Calculated properties

Q: What does DFT (r2SCAN) give for Be13 Y1 (Fm$\bar{3}$c)?
A: The cell volume per atom is 9 Å³ per atom.

Task: estimate the DFT (r2SCAN) result for Ga1 Nd3 (Pm$\bar{3}$m).
Answer: shear modulus G 21.9 GPa, Young's modulus (Y) 56.6 GPa, Poisson ratio 0.29, density 7.32 g cm⁻³, B 45.7 GPa and universal elastic anisotropy (A$_U$) 0.07

Q: What does DFT (r2SCAN) give for SrLu$_2$O$_4$ (strontium lutetium oxide) (Fd$\bar{3}$m)?
A: The conduction-band density-of-states effective mass is 0.41 mₑ, the effective DOS N$_c$ (T = 300 K) is 6.6e+18 cm⁻³, the spacing of the two lowest CBs is 0.83 eV, the hole effective mass is 2.2 mₑ, the effective hole mass for density of states calculations is 8.9 mₑ and the 300 K effective density of valence-band states N$_V$ is 6.7e+20 cm⁻³.

Task: estimate the hybrid DFT (HSE06) result for At1 Ba2 H1 O1 (C2/m).
Answer: calculated bandgap energy 4.1 eV